Task: estimate the detailed balance with unit sticking on rev-vdW-DF2 result for CH3CCH adsorbed on Al-terminated D023-ZrAl3(110) (remark: this method missed its lab check on binding energies).
Answer: desorption rate constant at 200 °C, log10(k/s⁻¹) -7.3, desorption rate constant at 300 °C, log10(k/s⁻¹) -3.0 and desorption rate constant at 400 °C, log10(k/s⁻¹) 0.0